Within PBEsol ΔSCF on r²SCAN+rVV10 geometries, an F atom (bonded to Si of the surface) of reacted XeF2 (split into FHOXe (with OH from the slab, with no bond to the surface) and F (on Si)) on α-cristobalite SiO2(101) with 4.9 single silanols per nm² (coverage 0.61 per nm²) (remark: not checked against measurements; other products may be lower) is found to have a F 1s binding energy shift relative to F bonded to Xe in gas-phase XeF₂ of 0.93 eV.
An F atom (bonded to C; one of 2 alike) of intact adsorbed CHF3 on non-crystalline Al₂O₃ carrying 7.2 fluorine atoms per nm² of surface (coverage 0.90 per nm²) was studied in r²SCAN ΔSCF on r²SCAN+rVV10 geometries (remark: not checked against measurements; one small patch, and a learned potential made the glass; the surface is metastable, as it has a lower form), where its F 1s binding energy shift relative to F bonded to C in gas-phase CHF₃ equals 0.74 eV, its ΔBE_initial(F 1s) vs. F bonded to C in CHF₃(g) equals 1.54 eV and its screening term in ΔE_B(F 1s) relative to C-bound F in CHF₃(g) equals -0.80 eV.
Within RPBE ΔSCF on r²SCAN+rVV10 geometries, an F atom (bonded to C; one of 6 alike) of intact adsorbed hexafluoroacetylacetone (enol) on TiN(111), with a full layer of O in the places of the next N, and H on one O in three (coverage 1.08 per nm²) (remark: not checked against measurements; an idealized termination; a bond of the surface opens) is found to have a core-level F 1s binding-energy shift (relative to F bonded to C in gaseous Hhfac, 1.34 Å from its heavy neighbour, after adding the adsorbate-free surface's work function) of -2.99 eV.
An F atom (in F3S; bonded to S; one of 3 alike) of reacted SF6 (split into F3S (on Ru) and 3 × F (on Ru)) on uncovered (0001) face of ruthenium (coverage 0.99 per nm²) was studied in PBEsol ΔSCF on r²SCAN+rVV10 geometries (remark: not checked against measurements; other products may be lower), where its F 1s XPS chemical shift referenced to F bonded to S in the free SF₆ molecule after addition of the adsorbate-free surface's work function equals -3.58 eV.